NiAuSn6 (R-3) was studied in PBEsol (remark: without LO-TO splitting), where its highest optical phonon frequency at Γ equals 234 cm-1.
NiZn13 (C2/m, no. 12) was studied in PET-OMat-S (machine-learned potential) (remark: without LO-TO splitting), where its highest optical phonon frequency at Γ equals 220 cm-1.